DFT results

* Si dangling bond (backed by three O) with added H near the interface of SiO2 on Si(001) (model 4), d_int = 3.8 Å (in a-SiO2, from interface #1): DFT-r2SCAN (remark: one site in one model; a lower structure may be missing; the same calculation in HSE06 missed its lab check) binding energy (positive if bound) relative to interstitial H 4.5 Å into the amorphous SiO2 (Fermi level at the VBM of Si) 1.84 eV, binding energy (positive if bound) relative to interstitial H 4.5 Å into the amorphous SiO2 (Fermi level at mid-gap of Si) 2.59 eV, binding energy (positive if bound) relative to interstitial H 4.5 Å into the amorphous SiO2 (Fermi level at the CBM of Si) 3.35 eV
* Al/Sc-terminated Al3Sc(111) with adsorbed CCN: rev-vdW-DF2 net atoms-in-molecules (AIM) charge of the adsorbate -2.40 e, adsorbate-induced work function change, one adsorbate per 1.16 nm² 0.13 eV, top harmonic vibrational frequency of the adsorbed species 1742 cm-1
* H-covered Si(001)-2×1, with its top layer of Ge, reaction H* + H* → H2(g) (recombinative desorption) at neighbouring atoms of two dimers in one row (Ge-H and Ge-H), 2.36 nm² cell: HSE06-D3(BJ)//r2SCAN+rVV10 (remark: not checked against measurements) net reaction energy to the desorbed, separated products 1.78 eV, reaction energy to the adsorbed products, before desorption 1.70 eV, ΔE_des of the gaseous product 0.08 eV
* nitrogen substituting for oxygen in amorphous InGaZnO4, oxygen position formerly bound to one gallium (1.91 Å) and three indium atoms (2.14, 2.26, 2.33 Å): HSE06 (relaxed in HSE06) (remark: a learned potential made the glass; not checked against measurements, and a related check on crystals missed; one site in one model) ΔE for filling V_O with ½N2 (q = 0 → -1, EF = E_CBM, negative if favorable) -0.13 eV, ΔE for filling V_O with ½N2 (q = +2 → -1, EF = E_CBM, negative if favorable) 0.00 eV
* a-SiO2 with a surface OH coverage of 4.1 per nm², reaction O-[C3H9Si]* + Hf(MeCp)2Me(OMe) → O-Hf(MeCp)2(OMe)* + [C3H9Si]Me (Hf(MeCp)2Me(OMe) = methoxo(methyl)bis(methylcyclopentadienyl)hafnium) at a full inhibitor layer of (dimethylamino)trimethylsilane (bound by SiMe3(NMe2) + H* → SiC3H9* + C2H7N; 2.8 per nm²), lateral cell area 1.45 nm², under 10 Pa of gas: transition-state theory on ωB97M-V//r2SCAN+rVV10 (remark: not checked against measurements; from a constrained structure, not a true saddle; one patch of a glass that a learned potential made; the slab has a lower form; with estimated vibrations) decadic logarithm of the rate coefficient in s⁻¹ for reaction out of the adsorbed state at 250 °C -23.5
* the reaction SiClCH3* → CH3* + SiCl* on Ni(111): r2SCAN+rVV10//rev-vdW-DF2 (remark: the same calculation in rev-vdW-DF2 missed its lab check) intrinsic activation energy of the surface step, from the adsorbed reactant 0.91 eV
* single interstitial Li atom in a-TiO2, midgap Fermi level: r2SCAN+rVV10 on r2SCAN geometries (remark: not checked against measurements; a learned potential made the glass) stable charge state q 1 e
* near-interface V_O, a-Al2O3 on bixbyite In2O3(001), 5.2 Å into the amorphous Al2O3 from interface 1, total charge 0, reaction: the O vacancy + H2 → 2 H on its cations: r2SCAN + harmonic transition-state theory (remark: one path at one site in one model; only H's modes are counted; no tunnelling; not checked against measurements) kf,H/kf,D at 125 °C 1.9, kf,H/kf,D at 400 °C 1.9, kH/kD for the reverse reaction at 125 °C 1.4, kH/kD for the reverse reaction at 400 °C 1.4
* the aqueous reaction Br2 + Ga(OH)2(AsH2)(H2O) → AsH2Br + GaBr(OH)2(H2O), undissociated molecules at 1 mol/L in pure water, no explicit solvent: ωB97M-V/C-PCM//B3LYP-D4 (remark: checked against only a few measurements) ΔrG(25 °C) -210.1 kJ mol⁻¹
* nitrogen incorporated in place of oxygen in an amorphous In-Ga-O network (In-to-Ga ratio of 2 to 1), O site originally coordinated by Ga (1.90 Å) and two In (2.03 and 2.18 Å): DFT-HSE06 (remark: a learned potential made the glass; not checked against measurements, and a related check on crystals missed; a single hole may be bound too weakly; one site in one model) (0/+) thermodynamic transition level below the conduction band edge 0.14 eV, (-/0) thermodynamic transition level below the conduction band edge 0.04 eV, (0/+) thermodynamic transition level above the valence band edge 2.25 eV, (-/0) thermodynamic transition level above the valence band edge 2.35 eV
* (001)-oriented polar orthorhombic Hf0.5Zr0.5O2 (space group Pca2_1) between short-circuited (110)-oriented tungsten electrodes, abrupt-interface single-domain slab with 8 cation planes, ordered cation arrangement, -2% equibiaxial strain, film lattice imposed in plane on bcc W, zero of polarization at cubic fluorite: TASK on r2SCAN+rVV10 geometries (remark: the same calculation in HSE06 missed its lab check) Schottky barrier for electrons ΦBn (P away from the contact) 2.01 eV, Φn (P pointing toward the interface) 2.29 eV, hole Schottky barrier height with polarization pointing away from the interface 3.30 eV, hole Schottky barrier height with polarization pointing toward the interface 3.03 eV
* Si substituting for Mo at the Σ5 (310)[001] symmetric tilt grain boundary in bcc Mo, 0 K tensile test normal to the GB at fixed cross section, one Si solute per 0.31 nm² of GB, bicrystal model with 52 sites, 5.2 Å smallest width and 13 Å GB spacing, elongation relative to the clean bicrystal, tension positive: DFT-r2SCAN (remark: not fully relaxed) normal stress under 12% tensile strain 18.0 GPa
* an isolated pair of neutral He and W atoms, lowest electronic state found, head-on collision, by centre-of-mass energy: scalar-relativistic CCSD(T) (remark: not checked against measurements; lacks spin-orbit coupling, which matters here) apsis of the collision at 1 eV 1.796 Å, apsis of the collision at 3 eV 1.424 Å, apsis of the collision at 10 eV 1.158 Å, apsis of the collision at 30 eV 0.918 Å, apsis of the collision at 100 eV 0.665 Å
* OH/H-terminated Si(100)-(2×1) (one of each per dimer, all OH on the same side of the dimer row), C atom (in a molecule with no bond to the surface; bonded to 3 H and C) of intact adsorbed EtOH, coverage = 0.85/nm2: r2SCAN+rVV10 r(C-H) 1.09 Å, r(C-C) 1.51 Å, vertical offset Δz from the highest non-H atom of the pre-adsorption surface 2.3 Å
* 4H-SiC in P63mc, O on C's site next to O on C's site, 4H polytype, charge +2, on the C site with 4 Si at 1.88 to 1.90 Å, atom: O with 3 Si at 1.85 to 1.86 Å, part of the defect: r2SCAN ΔSCF (remark: such values missed their lab check) O 1s BE shift referenced to the oxygen-on-carbon defect with charge +2 -0.38 eV, initial-state contribution to the O 1s core-level shift relative to substitutional O on the C site in charge state +2 -0.87 eV, O 1s XPS shift due to final-state effects (referenced to oxygen substituting for carbon in the +2 charge state) 0.49 eV
* gas-phase electron–SiCl3I collision process yielding the SiCl2I⁺ fragment ion, a neutral Cl atom and 2 free electrons: PBE0-D3(BJ)//ωB97X-D3(BJ) (remark: not checked against measurements) Eth (thermochemical, 0 K) 12.11 eV